First-principles data

1. clean (100) surface of TiN, reaction [C6H6N]* + ZrCp(NMe2)3 → NMe2* + [C6H6N]Zr(C5H5)(NMe2)2* (ZrCp(NMe2)3 = (cyclopentadienyl)tris(dimethylamido)zirconium) at a full inhibitor layer of aniline (bound by aniline → C6H6N* + ½ H2; 4.5 per nm²), less one molecule per cell,, supercell area of 1.78 nm²: r2SCAN+rVV10 net Bader charge of the reacting Ti atom at the TS 1.96 e, net Bader charge of the reacting Zr atom at the TS 2.22 e